| formula | case | theory | E_sol(Cr_Nb) [eV] | solution energy of Cr on the Nb site at saturation [eV] | change in supercell volume on replacing one niobium atom with chromium [Å³] | E_b(Cr_Nb–vacancy) [eV] |
|---|---|---|---|---|---|---|
| β-niobium subnitride | isolated Cr impurity | DFT-r2SCAN | 1.00 | 1.00 | -3.5 | 0.39 |